First-principles data

Compound, Space group, System, Method, Remark, Result
ZnF2 (110), -, "ligand transfer F* + NbCl5 → Cl* + NbFCl4, which hands Cl to a top Zn atom (originally bonded to 5 F), 1.65 nm² supercell", HSE06-D3(BJ)//r²SCAN+rVV10, not checked against measurements; the product has a lower form, reaction energy from the most stable bound state found to the separated products 1.91 eV
YAG (YAG), "Ia-3d, no. 230", "Ag_{Y}, using elemental reference phases for the atomic chemical potentials", r²SCAN with HSE06 band edges, not checked against measurements, energy of defect formation with the Fermi level at the gap centre 10.02 eV; ground-state defect charge for E_F − E_V = E_g/2 -2 e
dissociation of adsorbed CoCl2 into adsorbed CoCl and Cl on CH3-precovered Co/Si-terminated CoSi(100) (6.8 CH3/nm²), -, supercell area of 1.17 nm², r²SCAN+rVV10//rev-vdW-DF2, "the same calculation in rev-vdW-DF2 missed its lab check on clean surfaces' barriers; the energy of spin polarization is rev-vdW-DF2's; the layer rearranges into a higher form than its reference, and a lower one may exist; the barrier may be too high, as the path starts above the reactants' lowest state; the slab's lower magnetic state isn't used", "E_a of the reverse step, with the products adsorbed apart as the reference 1.17 eV"
amorphous In-Ga-Zn-O (In:Ga:Zn = 2:3:1), -, "O atom (bonded to 1 In, 2 Ga and 1 Zn at 1.91 to 2.22 Å), defect-free, melt-quenched sample 7", LAK on r²SCAN geometries, "such values missed their lab check; a learned potential made the glass; the sign means little, as η is near 1", ¹⁷O NMR quadrupolar coupling parameter C_Q 2.59 MHz
aqueous-phase scission of the indium–nitrogen bond in InF2(H2O)-NHIn(OH)2(H2O) (a molecular model for InN) by the F⁻ ion, -, "3 extra explicit H2O, [etchant] = 1 M, incoming ligand coordinates to the metal first", LC-ωPBE-D3(BJ)/SMD//B3LYP-D4, "this method missed its lab check; the metal has fewer neighbors than in many solids, so may react far more easily than its film; the metal may hold too few waters; ωB97M-V's barriers on metals are below measured ones; forms with a further bridge, which can be much lower, were left out", "ΔG‡ at 25 °C (maximum rise in G from the reactants or any prior minimum) 79.6 kJ/mol; log₁₀(k_TST/s⁻¹) per bond (25 °C, [etchant] = 1 M) -1.1"
GaAs (gallium arsenide), -, "B_{Ga}–Cu_{Ga} complex, net charge 0 e", r2SCAN, the ground state's spin is unsure, q_Bader(As) for one atom 3.9 Å from the defect center -0.53 e; q_Bader(As) for one atom 4.2 Å from the defect center -0.58 e; mean Bader charge on 2 Ga atoms at 4.5 Å from the defect centre 0.65 e; q_Bader(Ga) for one atom 5.1 Å from the defect center 0.66 e; q_Bader(Ga) for one atom 5.2 Å from the defect center 0.66 e; mean Bader charge on 2 Ga atoms at 5.3 Å from the defect centre 0.66 e
amorphous Si3N4 with 4.3 NH2 and 4.3 NH per nm², -, "Si atom (in a molecule with no bond to the surface; bonded to N and 3 C) of intact adsorbed SiMe3(NMe2), coverage 0.86 per nm²", r²SCAN+rVV10, "one small patch, and a learned potential made the glass; the surface is metastable, as it has a lower form", bond distance R(Si–N) 1.75 Å; shortest Si–C bond 1.86 Å; Si-C bond length (max) 1.87 Å; height above the topmost non-hydrogen atom of the adsorbate-free surface 2.2 Å
clean (-111) facet of m-ZrO2, -, "reaction Zr* + 4 Htfac(g) → Zr vacancy holding 4 H + Zr(tfac)4(g) (tfac = trifluoroacetylacetonate) at a top Zr atom (originally bonded to 6 O), 1.33 nm² supercell", rev-vdW-DF2//r²SCAN+rVV10, r2SCAN+rVV10 missed its lab check on which materials etch, overall energy of reaction per atom etched -2.30 eV
M-phase (P21/c) HfO2 (-111) film with 6 layers of metal ions and vacuum on both sides, -, "2 H2O per face per 44 Å² cell, 2 Al_Hf and 1 O vacancy, second-layer cation dopants", LDA on r²SCAN+rVV10 geometries, the same calculation in r2SCAN+rVV10 missed its lab check, ΔE_seg vs. mid-slab site (< 0 if segregation is favored) -0.437 eV per Al
alpha-Al2O3, R-3c, "Au on Al's site, charge +1, spin 1/2, about C1 symmetry, nucleus: O with 3 Al at 1.84 to 2.00 Å and 1 Au at 2.16 Å, 2.16 Å from the atom with the most spin", HSE06, -, isotropic ¹⁷O HFCC -75.2 MHz; anisotropic ¹⁷O hyperfine coupling constant b (A∥ = a + 2b) -40.0 MHz; integrated spin magnetization in the atom's Voronoi volume 0.226 electrons; site-projected net spin of s character (PAW sphere) 0.010 electrons; p-orbital spin population in the atom's PAW sphere 0.200 electrons
gaseous AsCl, -, name: arsenic monochloride, binary-encounter-Bethe (BEB) theory on G0W0 levels//ωB97X-D3(BJ), not checked against measurements, electron-impact TICS at 10 eV 0.171 Å²; electron-impact TICS at 12 eV 0.625 Å²; electron-impact TICS at 15 eV 1.84 Å²; electron-impact TICS at 20 eV 3.75 Å²; electron-impact TICS at 30 eV 6.11 Å²; electron-impact TICS at 50 eV 7.59 Å²
"loss of one H atom from adsorbed CH2C(CH2)NH2 to the surface, forming CH2C(CH2)NH* and H*, on Al-terminated NiAl(100)", -, -, optB88-vdW//rev-vdW-DF2, the same calculation in rev-vdW-DF2 missed its lab check, transition-state energy relative to the adsorbed reactant 0.87 eV
"Si(100)-(2×1), with one F on each dimer atom", -, "surface F atom (bonded to Si, and to Ta of the adsorbate; 0.2 Å above the adsorbate-free surface's top heavy atom) beside intact adsorbed Ta(NMe2)5, coverage 0.85 per nm²", HSE06 ΔSCF on r²SCAN+rVV10 geometries, "its lab check passed, but had no case like this; at best metastable, as a reacted form is lower", "F 1s binding energy (referenced to the vacuum level of the adsorbate-free surface, calibrated to one measured line) 690.61 eV"
the reaction Pt(PF3)* → Pt* + PF3* on Si-terminated PtSi(011) (axes b < a < c) precovered with 10.1 Si per nm², -, 1.58 nm² cell, rev-vdW-DF2, this method missed its lab check on clean surfaces' barriers; the saddle has no imaginary mode on a rigid slab; it binds differently on the clean surface, "change in transition-state energy from the clean surface, with both energies relative to the gas -0.94 eV"
bare bixbyite In2O3(111), -, "recoil ejection of O from the surface, kick 50° from the outward normal at a random open azimuth to the O atom, which has 3 O-In bonds to the surface and is outermost, 1.78 nm² cell at 0 K", r²SCAN molecular dynamics, "not checked against measurements; not converged with the k-mesh; a weaker kick sends it skimming sideways, and might free it in the end; from the kinematics of one elastic head-on hit from behind, so not a sputtering threshold", He ion energy required to give the threshold recoil in a head-on elastic collision 11.9 eV; Ne ion energy required to give the threshold recoil in a head-on elastic collision 7.75 eV; Ar ion energy required to give the threshold recoil in a head-on elastic collision 9.36 eV; Kr ion energy required to give the threshold recoil in a head-on elastic collision 14.2 eV; Xe ion energy required to give the threshold recoil in a head-on elastic collision 19.7 eV; electron energy E_e required to produce the threshold recoil in a head-on elastic collision 53.0 keV
zinc atom replacing aluminum at the Σ3 [1-10](111) symmetric tilt grain boundary in RuAl of CsCl type, -, area per solute atom of 0.62 nm², PBEsol, not checked against measurements, "segregation energy at the most stable site, relative to a substitutional site in bulk RuAl (negative = favorable segregation) -0.59 eV"
amorphous In-Zn mixed oxide with a molar In-to-Zn ratio of 5:1, -, "O atom (neighbours In at 2.09 Å (which has 5 O), In at 2.12 Å (6 O), In at 2.20 Å (5 O), In at 2.39 Å (5 O); 2.7 Å from the defect) at interstitial H (charge -1; as H on metal; nearest metals In at 1.8 Å, In at 2.3 Å, In at 2.4 Å, In at 3.6 Å and In at 3.7 Å)", HSE06 ΔSCF on r²SCAN geometries, "not checked against measurements; a learned potential made the glass; usually not the lowest form at this charge; includes a lasting rearrangement of the glass; without the cell's charged background, about 0.2 eV higher per unit of positive charge", O 1s core-level binding energy shift relative to the O average in the defect-free film 0.41 eV
GaN (gallium nitride), -, "Be_{Ga}–Sc_{Ga} complex, μ_tot(q = 0) = 1 μB, μ_tot(q = -1) = 0 μB", DD-r²SCAN, -, (0/-) level relative to the valence band maximum 0.80 eV; (0/-) level's depth below the conduction band minimum 2.89 eV
"the first transition state in the aqueous oxidation of the Si-Si bond of Si(OH)F-Si on an edge of a ten-atom cage cut from silicon and capped with H, as on a (100) face (a cluster model of silicon) by H2O2 with HF", -, "3 further explicit waters, etchant at 1 mol/L, its parts already together, multistep oxidation; at this point: Si-O forms and H transfer", B3LYP-D4/C-PCM, -, "Si–Si_LG distance (LG: leaving group) 2.346 Å; unsigned wavenumber of the imaginary mode 110 cm⁻¹; r(Si–O, forming) 2.324 Å; ∠(forming bond, bond to LG) 88 deg"
amorphous In-Zn oxide (In:Zn = 1:2), -, "O atom (neighbours Zn at 1.92 Å (which has 4 O), Zn at 1.94 Å (4 O), In at 2.15 Å (6 O)), defect-free, quenched sample 7, 1 eV broadening, energy scale calibrated to ZnO's measured peak", r²SCAN with half a core hole, not checked against measurements; a learned potential made the glass, "σ_peak (O K-edge absorption, 1st of 4 peaks) 0.95 Mb; oxygen K-edge photoabsorption cross section at peak 2 of 4 0.82 Mb; peak absorption cross section σ_peak at the oxygen K edge (3rd peak out of 4) 0.80 Mb; cross section at the 4th of 4 maxima in the O K-edge XANES 0.51 Mb"
amorphous In-Ga-Zn-O (In:Ga:Zn = 3:2:1), -, "O atom (neighbours Ga at 1.86 Å (which has 4 O), In at 2.19 Å (6 O), In at 2.36 Å (6 O), In at 2.54 Å (6 O)), quenched, defect-free, sample ID 8, 1 eV broadening applied, energy calibrant: measured ZnO peak", r²SCAN with a full core hole, such values missed their lab check; a learned potential made the glass, O K-edge XANES onset energy at σ = 0.25 Mb 531.69 eV; normalized first moment of the O K-edge XAS spectrum over 528–548 eV 538.16 eV; energy of the 1st of 3 peaks in the oxygen K-edge X-ray absorption spectrum 533.9 eV; O K-edge absorption peak energy (2nd of 3 peaks) 536.6 eV; energy of the 3rd of 3 absorption maxima at the oxygen K edge 544.8 eV
monoclinic hafnium oxide, "P21/c, no. 14", "Al_{Hf}–Li_{i} complex, charge +1, spin 1/2, about C1 symmetry, nucleus: O with 3 Hf at 2.05 to 2.12 Å, 4.93 Å from the atom with the most spin", HSE06, "the sign means little, as η is near 1", ¹⁷O quadrupole coupling constant -0.69 MHz; asymmetry parameter of the electric-field-gradient (EFG) tensor 0.97
PdSi (palladium monosilicide), "Pnma, no. 62", "isostructural with MnP, axes chosen so that b < a < c, pulled parallel to [001], only the axial stress nonzero", PBEsol, -, true stress in tension at 1% strain 1.26 GPa; true stress in tension at 2.5% strain 3.01 GPa; true stress in tension at 5% strain 5.17 GPa; true stress in tension at 7.5% strain 7.86 GPa; true stress in tension at 10% strain 9.89 GPa; true stress in tension at 12.5% strain 11.3 GPa
"missing O atom with H added, near the boundary of amorphous Hf0.5Zr0.5O2 on amorphous SiO2", -, "1.2 Å deep in a-Hf0.5Zr0.5O2, measured from interface 1", HSE06, one site in one model; not checked against measurements, "energy to release H to an interstitial site 4.5 Å into amorphous Hf0.5Zr0.5O2, Fermi level at the CBM of amorphous Hf0.5Zr0.5O2 -1.37 eV"
"TiO2(110) (rutile, clean surface)", -, "Cl atom (in Cl3Ti; bonded to Ti, and to Ti of the surface; one of 2 alike) of the adsorbed product of the step TiCl4 → TiCl3* + Cl*, coverage = 0.87/nm2", HSE06 ΔSCF on r²SCAN+rVV10 geometries, not checked against measurements; the product may have lower forms, Cl 2p3/2 binding energy minus that of Cl bonded to Ti in gaseous TiCl4 -1.88 eV
a-SiO2 with one OH per six Si and one extra Cu atom, -, "+1 charge state, average over supercells", HSE06 on r²SCAN geometries, not checked against measurements; the glass is a bond-switching model, migration barrier over 10 Å from the lowest-energy site 0.80 eV
HfF4 (100), -, "ligand transfer F* + SiCl3(CH3) → Cl* + SiFCl2(CH3), which hands Cl to a top Hf atom (originally bonded to 6 F), 1.52 nm² supercell", transition-state theory on rev-vdW-DF2//r²SCAN+rVV10, r2SCAN+rVV10 missed its lab check on barriers, "log10 of the reaction rate per free site (s⁻¹) from the gas at 1 Torr and 150 °C -4.2; log10 of the reaction rate per free site (s⁻¹) from the gas at 1 Torr and 250 °C -3.4; log10 of the reaction rate per free site (s⁻¹) from the gas at 1 Torr and 350 °C -2.8; lg(k/s⁻¹) at 150 °C, reactant already adsorbed 2.4; lg(k/s⁻¹) at 250 °C, reactant already adsorbed 4.2; lg(k/s⁻¹) at 350 °C, reactant already adsorbed 5.4"
amorphous Ga-Zn mixed oxide with a molar Ga-to-Zn ratio of 1:1, -, "O atom (bonded to 1 Ga and 3 Zn; 3.59 Å from the defect) at an O vacancy (charge +2; the missing O was bonded to 2 Ga and 1 Zn; nearest metals Zn at 1.6 Å, Ga at 2.2 Å, Ga at 2.6 Å, Zn at 3.2 Å and Ga at 3.3 Å)", HSE06 on r²SCAN geometries, "such values missed their lab check; a learned potential made the glass; includes a lasting rearrangement of the glass; the sign means little, as η is near 1", ¹⁷O NMR quadrupolar coupling parameter C_Q -2.08 MHz
HfSiO4, I41/amd, "B on Si's site next to Ti on Hf's site, charge 0, spin 1/2, about Cs symmetry, nucleus: Si with 4 O at 1.61 to 1.63 Å, 3.87 Å from the atom with the most spin", DD-PBE0 on HSE06 geometries, "a lower, rearranged state exists; the isotropic part lacks core polarization", ²⁹Si isotropic hf coupling (A_xx + A_yy + A_zz)/3 1.44 MHz; A_dip(²⁹Si) (A∥ = A_iso + 2A_dip) -0.24 MHz
Ge4Se3S, "P-1, no. 2", "Ag_{i}, atomically ordered alloy", r²SCAN+rVV10, -, "nearest-neighbour Ag–Ge distance, charge state +1 2.44 Å; nearest-neighbour Ag–S distance, charge state -1 2.47 Å"
InAl3As4, "P-43m, no. 215", "Gd_{Al}, atomically ordered alloy", r2SCAN, -, Bader charge of the Gd atom in charge state 0 1.69 e
a regular Si-Si bond near the interface of SiO2 on Si0.75Ge0.25(001) strained to Si, -, "1.5 Å into the Si0.75Ge0.25 from interface 1, total charge 0, reaction: Si-Si + HF → Si-F + H-Si", HISS + transition-state theory with a kT/h prefactor, "one path at one site in one model; more than one step, with one saddle converged; not checked against measurements", log10 of the ZPE-corrected reverse rate constant in s⁻¹ at 125 °C -11.2; log10 of the ZPE-corrected reverse rate constant in s⁻¹ at 400 °C -1.1